* Ta$_3$Ga$_2$ (space group P4/mbm, no. 127): r2SCAN density 13.80 g/cm^3, E$_{compound}$ − E$_{competing}$ phases -41 meV per atom, crystal binding energy relative to isolated atoms 6.27 eV per atom, electronic density of states at the Fermi level N(E$_F$) 0.29 per eV per atom
* Pr$_2$InN (space group Cmcm, no. 63): r2SCAN density 7.25 g/cm^3, E$_{compound}$ − E$_{competing}$ phases 47 meV per atom, electronic density of states at the Fermi level N(E$_F$) 0.49 per eV per atom
* MgCrB4 (space group Pbam), no spin: r2SCAN density 3.81 g/cm^3, crystal binding energy relative to isolated atoms 5.22 eV per atom, electronic density of states at the Fermi level N(E$_F$) 0.282 per eV per atom
* Ba$_3$MnO$_5$ (space group I4/mcm, no. 140): r²SCAN+U density 5.83 g/cm^3, E$_{compound}$ − E$_{competing}$ phases 52 meV per atom
* 1T-GeTe2 (space group P-3m1): r²SCAN+rVV10 density 6.40 g/cm^3, E$_{compound}$ − E$_{competing}$ phases 128 meV per atom, crystal binding energy relative to isolated atoms 2.94 eV per atom, electronic density of states at the Fermi level N(E$_F$) 0.61 per eV per atom
* Sr2F5 (space group Ibam): r2SCAN density 4.58 g/cm^3, E$_{compound}$ − E$_{competing}$ phases 32 meV per atom, crystal binding energy relative to isolated atoms 4.75 eV per atom, electronic density of states at the Fermi level N(E$_F$) 0.10 per eV per atom
* Ca$_2$In$_5$Bi (space group Pbam, no. 55): r2SCAN density 6.69 g/cm^3, E$_{compound}$ − E$_{competing}$ phases 50 meV per atom, crystal binding energy relative to isolated atoms 2.73 eV per atom, electronic density of states at the Fermi level N(E$_F$) 0.43 per eV per atom
* Ba$_3$Sc$_4$O$_9$ (space group R$\bar{3}$m, no. 166): r²SCAN+rVV10 density 5.36 g/cm^3, E$_{compound}$ − E$_{competing}$ phases -20 meV per atom, crystal binding energy relative to isolated atoms 6.67 eV per atom
* Sr$_2$PdIn$_3$ (space group Cm, no. 8): r2SCAN density 6.25 g/cm^3, E$_{compound}$ − E$_{competing}$ phases 23 meV per atom, electronic density of states at the Fermi level N(E$_F$) 0.32 per eV per atom
* Rb$_2$NaNbS$_4$ (space group Fddd, no. 70): r²SCAN+rVV10 density 2.74 g/cm^3, E$_{compound}$ − E$_{competing}$ phases 56 meV per atom, crystal binding energy relative to isolated atoms 4.10 eV per atom
* Sc$_5$Ge$_4$ (space group Cmce, no. 64): r2SCAN density 4.76 g/cm^3, E$_{compound}$ − E$_{competing}$ phases -7 meV per atom, crystal binding energy relative to isolated atoms 4.89 eV per atom, electronic density of states at the Fermi level N(E$_F$) 0.36 per eV per atom
* PbCr2SeO8 (space group Cmmm): r²SCAN+U density 6.73 g/cm^3, E$_{compound}$ − E$_{competing}$ phases 204 meV per atom
* KHgI$_3$ (space group Pna2$_1$, no. 33): r²SCAN+rVV10 density 5.08 g/cm^3, E$_{compound}$ − E$_{competing}$ phases 1 meV per atom, crystal binding energy relative to isolated atoms 2.08 eV per atom
* MnNi$_7$As$_2$ (space group I4/mmm, no. 139): r2SCAN density 8.26 g/cm^3, E$_{compound}$ − E$_{competing}$ phases 48 meV per atom, crystal binding energy relative to isolated atoms 4.32 eV per atom, electronic density of states at the Fermi level N(E$_F$) 0.62 per eV per atom
* SrZnBr$_4$ (space group I4$_1$/a, no. 88): r2SCAN density 4.33 g/cm^3, E$_{compound}$ − E$_{competing}$ phases 17 meV per atom, crystal binding energy relative to isolated atoms 3.14 eV per atom
* wolframite InTaO$_4$: r²SCAN+rVV10 density 8.31 g/cm^3, E$_{compound}$ − E$_{competing}$ phases -62 meV per atom, crystal binding energy relative to isolated atoms 6.41 eV per atom